Calculations on a neutral La antisite on the Al site (site 2 of 5) in La₂AgAl₇ (P4̄m2) (supercell of 40 atoms) with HSE yield a density of states N(E) averaged over approximately E_F ± 0.4 eV of 0.320 states/eV per atom.
Calculations on neutral O at an interstitial site in V₅RuGa₂ (P4̄m2) (supercell of 32 atoms) with HSE yield a density of states N(E) averaged over approximately E_F ± 0.4 eV of 0.544 states/eV per atom.
With MS-PBEl, we obtain for a Rh dopant on a Mo site in D019 MoIr₃ (site fraction 1/6) a density of states N(E) averaged over approximately E_F ± 0.4 eV of 0.724 states/eV per atom.
With r²SCAN-L, we obtain for TaMoN (P4/nmm) a density of states N(E) averaged over approximately E_F ± 0.4 eV of 0.287 states/eV per atom.
With GGA-PBEsol, we obtain for YCo₂P₂ (P4/nmm) a density of states N(E) averaged over approximately E_F ± 0.4 eV of 0.530 states/eV per atom, a spin polarization near E_F of 7.95 % and a largest local spin magnetic moment μ_spin of 0.348 μ_B.
Calculations on an Al dopant on a Sn site (next to 6 In and 6 Sn) in In₇Sn₅ (Pmm2) (doped with 6.67% aluminum) with LDA yield a density of states N(E) averaged over approximately E_F ± 0.4 eV of 0.478 states/eV per atom.
Calculations on a Co dopant on a Pd site (site 1 of 3) in La₄Pd₃Ag (Pmm2) (site fraction 1/12) with GGA-PBEsol yield a density of states N(E) averaged over approximately E_F ± 0.4 eV of 0.846 states/eV per atom.
With MS1, we obtain for PdCuAg₃Au₃ (C2) a density of states N(E) averaged over approximately E_F ± 0.4 eV of 0.328 states/eV per atom.
Calculations on Sc₄AsSb₃ (Cmmm) with LDA yield a density of states N(E) averaged over approximately E_F ± 0.4 eV of 0.213 states/eV per atom.
With GGA-PBEsol, we obtain for a neutral O vacancy (site 3 of 3) in SrTiVO5 (C2/c) (32-atom cell) a density of states N(E) averaged over approximately E_F ± 0.4 eV of 0.396 states/eV per atom, a spin polarization near E_F of 62.09 % and a M_tot per cell of 5.998 μ_B.
Calculations on HfZrTaS₆ (P3m1) with r²SCAN yield a density of states N(E) averaged over approximately E_F ± 0.4 eV of 0.263 states/eV per atom.
With WC, we obtain for CuZnO₂ (P3m1) a density of states N(E) averaged over approximately E_F ± 0.4 eV of 0.766 states/eV per atom.
Calculations on a Ge dopant on a C site in Nb₄AlSnC₂ (P6̄m2) (site fraction 1/8) with BEEF-vdW yield a density of states N(E) averaged over approximately E_F ± 0.4 eV of 0.509 states/eV per atom.
Calculations on Sn₈Bi₂AsP₃ (Pm) with HSE yield a density of states N(E) averaged over approximately E_F ± 0.4 eV of 0.338 states/eV per atom.
Calculations on a neutral Mg vacancy (4-fold site) in Mg5Zn2In (Fmmm) (32-atom cell) with MS1 yield a density of states N(E) averaged over approximately E_F ± 0.4 eV of 0.375 states/eV per atom.
Calculations on FeCu₂Al₄ (Fmmm) with GGA-PBEsol yield a density of states N(E) averaged over approximately E_F ± 0.4 eV of 0.481 states/eV per atom.
With MGGAC, we obtain for a Mg dopant on an In site in Sc₃Zn₂In (P4/mmm) (doped with 25% magnesium) a density of states N(E) averaged over approximately E_F ± 0.4 eV of 0.635 states/eV per atom.
Calculations on Ge substituting for Al in Ag5Al (Pmmn) (1 in 4) with MS-B86bl yield a density of states N(E) averaged over approximately E_F ± 0.4 eV of 0.293 states/eV per atom.
With HSE, we obtain for Sc₈C₅ (C2/m) a density of states N(E) averaged over approximately E_F ± 0.4 eV of 0.321 states/eV per atom.
With GGA-PBEsol, we obtain for a neutral vacant Pd site in UPdCu₄ (F4̄3m) (supercell of 24 atoms) (remark: doubtful: the average over energy may be far from the value at the Fermi level itself, and can even change the other way) a density of states N(E) averaged over approximately E_F ± 0.4 eV of 2.155 states/eV per atom.
With GGA-PBEsol, we obtain for Ni2Zr2Ge3 (P21/m) a density of states N(E) averaged over approximately E_F ± 0.4 eV of 0.487 states/eV per atom.
Calculations on RhSi₂ (Cmce) with GGA-PBEsol (remark: doubtful) yield a density of states N(E) averaged over approximately E_F ± 0.4 eV of 0.326 states/eV per atom.
With LDA, we obtain for a Cr dopant on a vanadium site in WVS₄ (P3̄m1) (site fraction 1/6) a density of states N(E) averaged over approximately E_F ± 0.4 eV of 0.390 states/eV per atom, a spin polarization near E_F of -1.40 %, a M_tot per cell of 1.004 μ_B and a largest local spin magnetic moment μ_spin of 0.284 μ_B.
With SG4, we obtain for a Pt dopant on an Ag site (next to 12 Ag) in Ag₃Cu₂ (R3̄m) (site fraction 1/21) a density of states N(E) averaged over approximately E_F ± 0.4 eV of 0.284 states/eV per atom.
Calculations on an Ag dopant on a Ni site (site 1 of 5) in NbCrNi₁₄ (P4/mmm) (site fraction 1/28) with LDA yield a density of states N(E) averaged over approximately E_F ± 0.4 eV of 1.482 states/eV per atom, a spin polarization near E_F of -13.17 %, a M_tot per cell of 4.057 μ_B and a largest local spin magnetic moment μ_spin of 0.382 μ_B.
Calculations on neutral interstitial Nb in SrNbIr₂Al (I4̄m2) (supercell of 25 atoms) with r²SCAN yield a density of states N(E) averaged over approximately E_F ± 0.4 eV of 0.655 states/eV per atom.
Calculations on a neutral vacant Pt site (next to 5 Ni and 7 Pt) in Pt₇Ni₅ (P2/m) (supercell of 24 atoms) with r²SCAN+rVV10 yield a density of states N(E) averaged over approximately E_F ± 0.4 eV of 0.976 states/eV per atom, a spin polarization near E_F of -49.88 %, a M_tot per cell of 13.74 μ_B and a largest local spin magnetic moment μ_spin of 1.054 μ_B.
Calculations on a Lu dopant on a Sc site in ScCu₅ (F4̄3m) (site fraction 1/4) with r²SCAN yield a density of states N(E) averaged over approximately E_F ± 0.4 eV of 0.492 states/eV per atom.
With r²SCAN, we obtain for a Br dopant on a S site in Ti₃AgS₆ (P3̄1c) (site fraction 1/24) a density of states N(E) averaged over approximately E_F ± 0.4 eV of 0.509 states/eV per atom.
With HSE, we obtain for a neutral Al vacancy (8-fold site) in HfTiCo2Cu2Al2 (P-4m2) (32-atom cell) a density of states N(E) averaged over approximately E_F ± 0.4 eV of 0.556 states/eV per atom.
With GAM, we obtain for a Ga dopant on an In site in Ca₅Cu₂In (Fmmm) (site fraction 1/4) a density of states N(E) averaged over approximately E_F ± 0.4 eV of 0.717 states/eV per atom.
With r²SCAN+rVV10, we obtain for Cl substituting for O (site 1 of 2) in paramontroseite VO2 (Pnma) (1 in 16) a density of states N(E) averaged over approximately E_F ± 0.4 eV of 0.397 states/eV per atom, a spin polarization near E_F of 99.77 %, a M_tot per cell of 9 μ_B and a largest local spin magnetic moment μ_spin of 1.361 μ_B.